Computed values

1. InGaZnO4 (amorphous, low density, 5.53 g/cm³), O atom (neighbours Ga at 1.86 Å (which has 4 O), Zn at 2.01 Å (3 O), Zn at 2.04 Å (4 O), In at 2.56 Å (6 O); 2.45 Å from the defect) at an O vacancy (charge +2; the missing O was bonded to 2 Ga and 2 Zn; nearest metals Zn at 2.1 Å, Ga at 2.3 Å, Ga at 2.4 Å, Zn at 2.4 Å and Ga at 2.9 Å), 1 eV broadening, energy scale calibrated to ZnO's measured peak: r2SCAN with a full core hole (remark: not checked against measurements; a learned potential made the glass) O K-edge absorption intensity at the top of peak 1 of 2 (as a cross section) 1.07 Mb, oxygen K-edge photoabsorption cross section at peak 2 of 2 0.64 Mb
2. amorphous indium gallium oxide with an atomic In:Ga ratio of 1:2, O atom (neighbours Ga at 1.85 Å (which has 4 O), In at 2.10 Å (5 O), In at 2.16 Å (5 O)), defect-free, quenched sample 5, 1 eV broadening, energy scale calibrated to ZnO's measured peak: LAK with a full core hole on r2SCAN geometries (remark: not checked against measurements; a learned potential made the glass) O K-edge absorption intensity at the top of peak 1 of 3 (as a cross section) 1.25 Mb, oxygen K-edge photoabsorption cross section at peak 2 of 3 0.87 Mb, O K-edge absorption cross section at the 3rd of 3 peaks 0.39 Mb
3. amorphous indium gallium zinc oxide with an atomic ratio of In:Ga:Zn = 1:3:2, O atom (neighbours Zn at 1.91 Å (which has 4 O), Zn at 1.93 Å (4 O), Zn at 2.01 Å (4 O), Ga at 2.23 Å (5 O)), defect-free, quenched sample 5, 1 eV broadening, energy scale calibrated to ZnO's measured peak: LAK with a full core hole on r2SCAN geometries (remark: not checked against measurements; a learned potential made the glass) O K-edge absorption intensity at the top of peak 1 of 2 (as a cross section) 1.27 Mb, oxygen K-edge photoabsorption cross section at peak 2 of 2 0.74 Mb
4. amorphous indium gallium zinc oxide with an atomic ratio of In:Ga:Zn = 1:3:6, O atom (neighbours Ga at 1.81 Å (which has 4 O), Zn at 1.92 Å (5 O), Zn at 1.94 Å (4 O)), defect-free, quenched sample 6, 1 eV broadening, energy scale calibrated to ZnO's measured peak: r2SCAN with half a core hole (remark: not checked against measurements; a learned potential made the glass) O K-edge absorption intensity at the top of peak 1 of 2 (as a cross section) 1.23 Mb, oxygen K-edge photoabsorption cross section at peak 2 of 2 0.62 Mb
5. amorphous gallium zinc oxide with an atomic Ga:Zn ratio of 2:1, O atom (neighbours Ga at 1.85 Å (which has 4 O), Ga at 1.86 Å (4 O), Ga at 1.98 Å (4 O)), defect-free, quenched sample 7, 1 eV broadening, energy scale calibrated to ZnO's measured peak: r2SCAN with half a core hole (remark: not checked against measurements; a learned potential made the glass) O K-edge absorption intensity at the top of peak 1 of 2 (as a cross section) 1.05 Mb, oxygen K-edge photoabsorption cross section at peak 2 of 2 1.24 Mb
6. amorphous indium zinc oxide with an atomic In:Zn ratio of 1:1, O atom (neighbours In at 2.05 Å (which has 4 O), In at 2.06 Å (5 O), In at 2.15 Å (6 O); 3.3 Å from the defect) at an O vacancy (charge +2; the missing O was bonded to 4 In; nearest metals In at 2.3 Å, In at 2.5 Å, In at 2.7 Å, In at 2.8 Å and Zn at 3.1 Å), 1 eV broadening, energy scale calibrated to ZnO's measured peak: r2SCAN with half a core hole (remark: not checked against measurements; a learned potential made the glass; includes a lasting rearrangement of the glass) O K-edge absorption intensity at the top of peak 1 of 2 (as a cross section) 1.04 Mb, oxygen K-edge photoabsorption cross section at peak 2 of 2 0.85 Mb
7. amorphous indium gallium zinc oxide with an atomic ratio of In:Ga:Zn = 2:1:1, O atom (neighbours Ga at 1.85 Å (which has 4 O), Zn at 1.99 Å (4 O), In at 2.12 Å (6 O), In at 2.33 Å (5 O)), defect-free, quenched sample 5, 1 eV broadening, energy scale calibrated to ZnO's measured peak: LAK with a full core hole on r2SCAN geometries (remark: not checked against measurements; a learned potential made the glass) O K-edge absorption intensity at the top of peak 1 of 2 (as a cross section) 1.07 Mb, oxygen K-edge photoabsorption cross section at peak 2 of 2 0.91 Mb
8. amorphous In-Zn oxide (In:Zn = 1:3), O atom (neighbours Zn at 1.97 Å (which has 4 O), Zn at 2.00 Å (4 O), Zn at 2.03 Å (4 O), Zn at 2.15 Å (4 O); 2.53 Å from the defect) at an O vacancy (charge +2; the missing O was bonded to 4 Zn; nearest metals Zn at 2.2 Å, Zn at 2.4 Å, Zn at 2.5 Å, Zn at 2.8 Å and Zn at 3.5 Å), 1 eV broadening, energy scale calibrated to ZnO's measured peak: r2SCAN with a full core hole (remark: not checked against measurements; a learned potential made the glass) O K-edge absorption intensity at the top of peak 1 of 2 (as a cross section) 1.12 Mb, oxygen K-edge photoabsorption cross section at peak 2 of 2 0.46 Mb
9. amorphous indium gallium zinc oxide with an atomic ratio of In:Ga:Zn = 2:1:3, O atom (neighbours Ga at 1.84 Å (which has 4 O), Zn at 2.00 Å (4 O), In at 2.14 Å (6 O), In at 2.36 Å (6 O)), defect-free, quenched sample 5, 1 eV broadening, energy scale calibrated to ZnO's measured peak: LAK with a full core hole on r2SCAN geometries (remark: not checked against measurements; a learned potential made the glass) O K-edge absorption intensity at the top of peak 1 of 3 (as a cross section) 1.11 Mb, oxygen K-edge photoabsorption cross section at peak 2 of 3 0.79 Mb, O K-edge absorption cross section at the 3rd of 3 peaks 0.62 Mb
10. amorphous In-Ga-Zn oxide (In:Ga:Zn = 1:4:1), O atom (neighbours Ga at 1.85 Å (which has 4 O), Ga at 1.88 Å (4 O), Ga at 1.89 Å (5 O); 3.83 Å from the defect) at an O vacancy (charge +2; the missing O was bonded to 1 In and 2 Ga; nearest metals Ga at 2.1 Å, In at 2.1 Å, Ga at 2.6 Å, Ga at 3.0 Å and In at 3.5 Å), 1 eV broadening, energy scale calibrated to ZnO's measured peak: r2SCAN with a full core hole (remark: not checked against measurements; a learned potential made the glass) O K-edge absorption intensity at the top of peak 1 of 3 (as a cross section) 1.24 Mb, oxygen K-edge photoabsorption cross section at peak 2 of 3 0.97 Mb, O K-edge absorption cross section at the 3rd of 3 peaks 0.56 Mb
11. amorphous indium zinc oxide with an atomic In:Zn ratio of 1:2, O atom (of a hydroxyl; neighbours Zn at 2.05 Å (which has 4 O), Zn at 2.12 Å (4 O), In at 2.25 Å (6 O); H at 0.971 Å; 0.97 Å from the defect) at interstitial H (charge +1; as a hydroxyl; nearest metals Zn at 2.4 Å, Zn at 2.5 Å, In at 2.7 Å, In at 2.7 Å and Zn at 3.0 Å), 1 eV broadening, energy scale calibrated to ZnO's measured peak: LAK with a full core hole on r2SCAN geometries (remark: not checked against measurements; a learned potential made the glass) O K-edge absorption intensity at the top of peak 1 of 3 (as a cross section) 1.62 Mb, oxygen K-edge photoabsorption cross section at peak 2 of 3 0.77 Mb, O K-edge absorption cross section at the 3rd of 3 peaks 0.46 Mb
12. amorphous form of Ga2O3, O atom (neighbours Ga at 1.87 Å (which has 4 O), Ga at 1.91 Å (3 O), Ga at 1.95 Å (5 O); 3.55 Å from the defect) at an O vacancy (charge 0; the missing O was bonded to 4 Ga; nearest metals Ga at 2.0 Å, Ga at 2.1 Å, Ga at 2.3 Å, Ga at 2.3 Å and Ga at 3.1 Å), 1 eV broadening, energy scale calibrated to ZnO's measured peak: r2SCAN with a full core hole (remark: not checked against measurements; a learned potential made the glass) O K-edge absorption intensity at the top of peak 1 of 2 (as a cross section) 1.30 Mb, oxygen K-edge photoabsorption cross section at peak 2 of 2 0.82 Mb
13. amorphous gallium zinc oxide with an atomic Ga:Zn ratio of 1:5, O atom (neighbours Ga at 1.88 Å (which has 4 O), Zn at 1.97 Å (4 O), Zn at 2.01 Å (3 O), Zn at 2.03 Å (4 O); 3.19 Å from the defect) at an O vacancy (charge +2; the missing O was bonded to 2 Ga and 1 Zn; nearest metals Zn at 2.3 Å, Ga at 2.9 Å, Ga at 2.9 Å, Zn at 3.0 Å and Zn at 3.2 Å), 1 eV broadening, energy scale calibrated to ZnO's measured peak: r2SCAN with half a core hole (remark: not checked against measurements; a learned potential made the glass; includes a lasting rearrangement of the glass) O K-edge absorption intensity at the top of peak 1 of 4 (as a cross section) 1.02 Mb, oxygen K-edge photoabsorption cross section at peak 2 of 4 0.86 Mb, O K-edge absorption cross section at the 3rd of 4 peaks 0.91 Mb, cross section at the 4th of 4 maxima in the O K-edge XANES 0.97 Mb
14. amorphous form of In2O3, O atom (of a hydroxyl; neighbours In at 2.19 Å (which has 5 O), In at 2.31 Å (6 O), In at 2.47 Å (5 O); H at 0.974 Å; 0.97 Å from the defect) at interstitial H (charge +1; as a hydroxyl; nearest metals In at 2.6 Å, In at 2.7 Å, In at 3.1 Å, In at 3.3 Å and In at 3.4 Å), 1 eV broadening, energy scale calibrated to ZnO's measured peak: LAK with a full core hole on r2SCAN geometries (remark: not checked against measurements; a learned potential made the glass; includes a lasting rearrangement of the glass) O K-edge absorption intensity at the top of peak 1 of 3 (as a cross section) 1.13 Mb, oxygen K-edge photoabsorption cross section at peak 2 of 3 1.02 Mb, O K-edge absorption cross section at the 3rd of 3 peaks 0.41 Mb
15. amorphous indium gallium oxide with an atomic In:Ga ratio of 2:1, O atom (neighbours Ga at 1.99 Å (which has 4 O), In at 2.16 Å (5 O), In at 2.20 Å (5 O), In at 2.28 Å (4 O); 3.99 Å from the defect) at an O vacancy (charge 0; the missing O was bonded to 3 In; nearest metals In at 1.7 Å, In at 2.0 Å, In at 2.2 Å, In at 3.2 Å and In at 3.3 Å), 1 eV broadening, energy scale calibrated to ZnO's measured peak: LAK with a full core hole on r2SCAN geometries (remark: not checked against measurements; a learned potential made the glass) O K-edge absorption intensity at the top of peak 1 of 2 (as a cross section) 1.02 Mb, oxygen K-edge photoabsorption cross section at peak 2 of 2 0.52 Mb
16. amorphous indium gallium oxide with an atomic In:Ga ratio of 1:5, O atom (of a hydroxyl; neighbours Ga at 1.89 Å (which has 4 O), Ga at 1.90 Å (4 O); H at 1.018 Å; 1.02 Å from the defect) at interstitial H (charge +1; as a hydroxyl; nearest metals Ga at 2.3 Å, Ga at 2.5 Å, Ga at 2.6 Å, Ga at 3.0 Å and Ga at 3.2 Å), 1 eV broadening, energy scale calibrated to ZnO's measured peak: r2SCAN with a full core hole (remark: not checked against measurements; a learned potential made the glass) O K-edge XAS cross section at the maximum of the sole peak 1.85 Mb
17. amorphous indium gallium zinc oxide with an atomic ratio of In:Ga:Zn = 1:2:1, O atom (of a hydroxyl; neighbours Ga at 2.03 Å (which has 5 O), Zn at 2.04 Å (4 O), In at 2.16 Å (6 O); H at 0.994 Å; 0.99 Å from the defect) at interstitial H (charge +1; as a hydroxyl; nearest metals Zn at 2.4 Å, Ga at 2.5 Å, In at 2.7 Å, Zn at 2.8 Å and Zn at 2.9 Å), 1 eV broadening, energy scale calibrated to ZnO's measured peak: LAK with a full core hole on r2SCAN geometries (remark: not checked against measurements; a learned potential made the glass) O K-edge absorption intensity at the top of peak 1 of 3 (as a cross section) 1.18 Mb, oxygen K-edge photoabsorption cross section at peak 2 of 3 1.31 Mb, O K-edge absorption cross section at the 3rd of 3 peaks 1.01 Mb
18. amorphous indium gallium zinc oxide with an atomic ratio of In:Ga:Zn = 2:3:1, O atom (neighbours Ga at 1.94 Å (which has 5 O), Zn at 1.99 Å (4 O), In at 2.15 Å (6 O)), defect-free, quenched sample 5, 1 eV broadening, energy scale calibrated to ZnO's measured peak: r2SCAN with half a core hole (remark: not checked against measurements; a learned potential made the glass) O K-edge absorption intensity at the top of peak 1 of 5 (as a cross section) 0.88 Mb, oxygen K-edge photoabsorption cross section at peak 2 of 5 0.85 Mb, O K-edge absorption cross section at the 3rd of 5 peaks 0.88 Mb, cross section at the 4th of 5 maxima in the O K-edge XANES 0.83 Mb, cross section at the 5th of 5 maxima in the O K-edge XANES 0.46 Mb
19. amorphous In-Ga-Zn oxide (In:Ga:Zn = 3:2:1), O atom (neighbours Ga at 1.87 Å (which has 4 O), In at 2.08 Å (5 O), Zn at 2.08 Å (5 O), In at 2.20 Å (6 O)), defect-free, quenched sample 8, 1 eV broadening, energy scale calibrated to ZnO's measured peak: LAK with a full core hole on r2SCAN geometries (remark: not checked against measurements; a learned potential made the glass) O K-edge absorption intensity at the top of peak 1 of 2 (as a cross section) 1.16 Mb, oxygen K-edge photoabsorption cross section at peak 2 of 2 0.45 Mb
20. amorphous gallium zinc oxide with an atomic Ga:Zn ratio of 5:1, O atom (neighbours Ga at 1.82 Å (which has 4 O), Ga at 1.92 Å (5 O), Ga at 1.98 Å (5 O)), defect-free, quenched sample 6, 1 eV broadening, energy scale calibrated to ZnO's measured peak: r2SCAN with a full core hole (remark: not checked against measurements; a learned potential made the glass) O K-edge absorption intensity at the top of peak 1 of 3 (as a cross section) 1.09 Mb, oxygen K-edge photoabsorption cross section at peak 2 of 3 0.92 Mb, O K-edge absorption cross section at the 3rd of 3 peaks 0.54 Mb
21. amorphous indium gallium zinc oxide with an atomic ratio of In:Ga:Zn = 4:2:3, O atom (of a hydroxyl; neighbours Zn at 1.98 Å (which has 4 O), In at 2.17 Å (5 O), In at 2.58 Å (5 O); H at 0.982 Å; 0.98 Å from the defect) at interstitial H (charge +1; as a hydroxyl; nearest metals Zn at 2.5 Å, In at 2.6 Å, In at 2.9 Å, In at 3.1 Å and Ga at 3.2 Å), 1 eV broadening, energy scale calibrated to ZnO's measured peak: r2SCAN with half a core hole (remark: not checked against measurements; a learned potential made the glass) O K-edge XAS cross section at the maximum of the sole peak 1.59 Mb
22. amorphous In-Ga oxide (In:Ga = 1:1), O atom (neighbours Ga at 1.87 Å (which has 4 O), In at 2.00 Å (4 O), In at 2.25 Å (5 O); 2.16 Å from the defect) at an O vacancy (charge +2; the missing O was bonded to 3 In and 1 Ga; nearest metals In at 2.3 Å, Ga at 2.4 Å, In at 2.6 Å, In at 2.8 Å and In at 3.8 Å), 1 eV broadening, energy scale calibrated to ZnO's measured peak: LAK with a full core hole on r2SCAN geometries (remark: not checked against measurements; a learned potential made the glass) O K-edge absorption intensity at the top of peak 1 of 5 (as a cross section) 0.34 Mb, oxygen K-edge photoabsorption cross section at peak 2 of 5 0.85 Mb, O K-edge absorption cross section at the 3rd of 5 peaks 0.91 Mb, cross section at the 4th of 5 maxima in the O K-edge XANES 0.65 Mb, cross section at the 5th of 5 maxima in the O K-edge XANES 0.36 Mb
23. amorphous gallium zinc oxide with an atomic Ga:Zn ratio of 1:2, O atom (neighbours Ga at 1.79 Å (which has 4 O), Zn at 1.93 Å (4 O), Zn at 1.97 Å (4 O)), defect-free, quenched sample 3, 1 eV broadening, energy scale calibrated to ZnO's measured peak: LAK with a full core hole on r2SCAN geometries (remark: not checked against measurements; a learned potential made the glass) O K-edge XAS cross section at the maximum of the sole peak 1.06 Mb
24. amorphous indium gallium oxide with an atomic In:Ga ratio of 3:1, O atom (neighbours Ga at 2.04 Å (which has 5 O), In at 2.15 Å (6 O), In at 2.18 Å (6 O), In at 2.22 Å (6 O)), defect-free, quenched sample 5, 1 eV broadening, energy scale calibrated to ZnO's measured peak: LAK with a full core hole on r2SCAN geometries (remark: not checked against measurements; a learned potential made the glass) O K-edge absorption intensity at the top of peak 1 of 3 (as a cross section) 1.13 Mb, oxygen K-edge photoabsorption cross section at peak 2 of 3 0.56 Mb, O K-edge absorption cross section at the 3rd of 3 peaks 0.79 Mb